First-principles data

When CHCNH₂ adsorbed on Al/Cu-terminated η2-CuAl(001) (axes b < c < a) is calculated with rev-vdW-DF2, the adsorption-induced change in zero-point energy is 0.09 eV, the q_ads (Bader) is -1.48 e, the work function change upon adsorption at one adsorbate per 1.23 nm² is -0.58 eV and the wavenumber of the stiffest harmonic adsorbate mode is 3516 cm⁻¹.
When the aqueous oxidation of the Ge-H bond of GeH3-H by peracetic acid with HF (3 extra waters included explicitly, relative to the preassociated etchant at 1 M, single-step oxidation path) is calculated with r²SCAN-D4/SMD//B3LYP-D4 (remark: this method missed its lab check; the change with temperature is unreliable; B3LYP-D4 and ωB97M-V disagree, so the saddle may be misplaced; ωB97M-V's barriers for Ge and SiGe are far above those from measured etch rates), the log10 of the reaction rate per bond in 1/s from the Eyring equation at 80 °C with the preassociated etchant complex at 1 M is 1.4.
We ran r²SCAN on an In atom (bonded to 5 O; 3.82 Å from the defect) at interstitial H (charge -1; as H on metal; nearest metals Ga at 1.7 Å, In at 2.3 Å, Ga at 2.9 Å, Ga at 3.2 Å and In at 3.3 Å) in amorphous In-Ga-O with In:Ga = 3:1 (remark: not checked against measurements; a learned potential made the glass; usually not the lowest form at this charge; without the cell's charged background, about 0.2 eV higher per unit of positive charge; with the core hole its sign may differ) and found that its In 1s BE shift (initial state only) vs. mean In BE of the defect-free film is 0.33 eV and its initial-state In 1s core-level binding energy shift relative to the same atom in the defect-free structure is -0.10 eV.
We ran GGA-PBEsol on the band of the C-C stretch of CH bonded to two C and Ru (mixed with the bend of CH bonded to two C and Ru; the higher in wavenumber of 2 such; 2 modes per cell) at the reacting site after the step O-H* + RuCpEt(CO)2 → O-Ru(C5H5)(CO)2* + C2H6 on α-cristobalite SiO2(101) with 4.9 single silanols per nm² (1.6 nm² cell) (remark: the product may have lower forms) and found that its average length of the stretching bonds is 1.431 Å.
We ran rev-vdW-DF2 on CH₃ on acac-precovered Rh(211) (1.7 acac/nm²) (1.78 nm² cell, acac: acetylacetonate) and found that its q_ads (Bader) is -0.18 e, its adsorbate-induced work function change is -0.07 eV and its wavenumber of the stiffest harmonic adsorbate mode is 3009 cm⁻¹.
When the fluorine-magnesium pair (F_O–Mg_Zr) in m-zirconium oxide (defect charge -1, O site with CN = 3, host d(O–Zr) = 2.05–2.16 Å) is calculated with r²SCAN, the average Bader charge of 2 O atoms 2.2 Å from the defect center is -1.32 e, the Bader charge of one O atom 2.3 Å from the defect center is -1.34 e, the Bader charge of one O atom 2.6 Å from the defect center is -1.38 e, the Bader charge of one O atom 2.7 Å from the defect center is -1.38 e, the Bader charge of one Zr atom 2.9 Å from the defect center is 2.66 e and the Bader charge of one Zr atom 3.1 Å from the defect center is 2.66 e.
We ran r²SCAN+rVV10//rev-vdW-DF2 on the reaction SiCH3* + H* → CH4* + Si* on Si/Ti-terminated C54-TiSi2(131) (axes a < b < c) (remark: the same calculation in rev-vdW-DF2 missed its lab check) and found that its E_a relative to separately adsorbed reactants is 2.30 eV.
When substitutional tungsten (W_C) in diamond (carbon) (charge +1, spin 1/2, about D2d symmetry, nucleus: C with 4 C at 1.54 to 1.56 Å, 2.96 Å from the atom with the most spin, mean of 8 alike) is calculated with r²SCAN on HSE06 geometries (remark: in a test radical the isotropic part was over 25% off the all-electron value), the isotropic ¹³C hyperfine coupling constant is 1.20 MHz and the axial component b of the carbon-13 hyperfine tensor (A∥ = a + 2b) is 0.72 MHz.
We ran PW6B95-D3(BJ)//ωB97X-D3(BJ) on the reaction of Si(CH₃)₄ with CH₃CH₂OH to form Si(CH₃)₃(OCH₂CH₃) and CH₄ in the gas phase and found that its ΔH_r(T = 298 K) is -110.8 kJ mol⁻¹.
When the etch step (*Ge)SiHF2 + HF(g) + H2O(g) → *GeH + H2O(g) + SiHF3(g) (HF breaking the last Si-Ge back bond, with H2O as the proton's relay) on (111)-oriented germanium in which every top surface atom carries one H atom (1.25 nm² supercell) is calculated with HSE06-D3(BJ)//r²SCAN+rVV10 (remark: not checked against measurements), the co-adsorption energy of the two reactant molecules (negative if bound) is -0.70 eV.
When the reaction Si2H6* → 2 SiH3* on Co/Si-terminated CoSi(100) precovered with 3.2 Me-amd per nm² (1.56 nm² cell, Me-amd: N,N'-dimethylacetamidinate) is calculated with harmonic transition-state theory on RPBE//rev-vdW-DF2 (remark: the layer has a lower arrangement that the search missed; the saddle has no imaginary mode on a rigid slab), the log10 of the backward rate constant in site⁻¹ s⁻¹ at 300 °C and unit coverages is 2.9 and the log10 of the reactive sticking coefficient at 300 °C, neglecting site blocking by the layer is -18.4.
When Sb/Ta(110) (single adatom) is calculated with r²SCAN+rVV10 (remark: not checked against measurements), the adsorption energy relative to the free atom (negative = bound) is -4.797 eV.